First-principles data

DFT-r2SCAN predicts that Ti$_{2}$Mn$_{2}$VFeAl$_{2}$ in P$\bar{4}$m2 (remark: doubtful) has a density of states within about 0.2 eV of the Fermi level of 0.787 states/eV per atom, a spin polarisation near the Fermi level of -33.75 % and a largest spin moment on one atom of 3.166 μB.